r2SCAN gives the 155Gd Mössbauer spectrum of Gd3OSF5 in Pm a site-averaged isomer shift δIS (rel. to SmPd3 source) of 0.61 mm/s. r2SCAN gives the 155Gd Mössbauer resonance in GdCo3Ga2 in P6/mmm a site-averaged isomer shift δIS (rel. to SmPd3 source) of 0.30 mm/s. r2SCAN predicts that the 155Gd Mössbauer resonance in Gd3MnB7 in Cmcm has a site-averaged isomer shift δIS (rel. to SmPd3 source) of 0.38 mm/s. r2SCAN gives the 155Gd Mössbauer spectrum of GdAl3(BO3)4 in C2 a site-averaged isomer shift δIS (rel. to SmPd3 source) of 0.54 mm/s. r2SCAN+rVV10 predicts that the 155Gd Mössbauer resonance in Gd4OsBr4 in C2/c has a site-averaged isomer shift δIS (rel. to SmPd3 source) of 0.26 mm/s. r2SCAN+rVV10 predicts that the 155Gd Mössbauer resonance in Gd2H2Br3Cl in P3m1 has a site-averaged isomer shift δIS (rel. to SmPd3 source) of 0.61 mm/s. r2SCAN predicts that the 155Gd Mössbauer resonance in Gd5Sn3O in I4/mcm has a site-averaged isomer shift δIS (rel. to SmPd3 source) of 0.46 mm/s. r2SCAN+rVV10 gives the 155Gd Mössbauer resonance in Gd10C4Cl17 in P-1 a site-averaged isomer shift δIS (rel. to SmPd3 source) of 0.60 mm/s. r2SCAN predicts that the 155Gd Mössbauer resonance in Gd7YO12 in I2_12_12_1 has a site-averaged isomer shift δIS (rel. to SmPd3 source) of 0.50 mm/s. r2SCAN predicts that the 155Gd Mössbauer resonance in CsGd(CO3)2 in P-1 has a site-averaged isomer shift δIS (rel. to SmPd3 source) of 0.61 mm/s. r2SCAN predicts that the 155Gd Mössbauer resonance in Gd3NbO7 in Pnma has a site-averaged isomer shift δIS (rel. to SmPd3 source) of 0.54 mm/s. r2SCAN predicts that the 155Gd Mössbauer resonance in GdAlCO in R-3m has a site-averaged isomer shift δIS (rel. to SmPd3 source) of 0.44 mm/s. r2SCAN predicts that the 155Gd Mössbauer resonance in Ba5Gd8Zn4O21 in I4/m has a site-averaged isomer shift δIS (rel. to SmPd3 source) of 0.50 mm/s. r2SCAN gives the 155Gd Mössbauer spectrum of Gd2GaGe in Amm2 a site-averaged isomer shift δIS (rel. to SmPd3 source) of 0.46 mm/s. r2SCAN gives the 155Gd Mössbauer resonance in Gd2CoGe2 in C2/m a site-averaged isomer shift δIS (rel. to SmPd3 source) of 0.44 mm/s. r2SCAN predicts that the 155Gd Mössbauer resonance in Gd5Pd2O12 in C2/m has a site-averaged isomer shift δIS (rel. to SmPd3 source) of 0.49 mm/s. r2SCAN gives the 155Gd Mössbauer resonance in Gd3Pt2Si4 in C2/m a site-averaged isomer shift δIS (rel. to SmPd3 source) of 0.53 mm/s. r2SCAN+rVV10 gives the 155Gd Mössbauer resonance in K3Gd3P4S16 in C2/c a site-averaged isomer shift δIS (rel. to SmPd3 source) of 0.59 mm/s. r2SCAN gives the 155Gd Mössbauer resonance in Gd2W2O9 in P2_1/c a site-averaged isomer shift δIS (rel. to SmPd3 source) of 0.61 mm/s. r2SCAN predicts that the 155Gd Mössbauer resonance in Gd3OsO7 in Amm2 has a site-averaged isomer shift δIS (rel. to SmPd3 source) of 0.55 mm/s. r2SCAN predicts that the 155Gd Mössbauer resonance in Gd5In3O in I4/mcm has a site-averaged isomer shift δIS (rel. to SmPd3 source) of 0.38 mm/s. r2SCAN gives the 155Gd Mössbauer spectrum of Gd2GeWO8 in I-4 a site-averaged isomer shift δIS (rel. to SmPd3 source) of 0.56 mm/s. r2SCAN predicts that the 155Gd Mössbauer resonance in Gd4N2SeS2 in C2/m has a site-averaged isomer shift δIS (rel. to SmPd3 source) of 0.48 mm/s. r2SCAN gives the 155Gd Mössbauer spectrum of Gd3BS6 in Cmc21 a site-averaged isomer shift δIS (rel. to SmPd3 source) of 0.54 mm/s. r2SCAN gives the 155Gd Mössbauer resonance in Gd5Y3O12 in I2_12_12_1 a site-averaged isomer shift δIS (rel. to SmPd3 source) of 0.49 mm/s. r2SCAN gives the 155Gd Mössbauer spectrum of Gd4Ni6Al23 in C2/m a site-averaged isomer shift δIS (rel. to SmPd3 source) of 0.51 mm/s.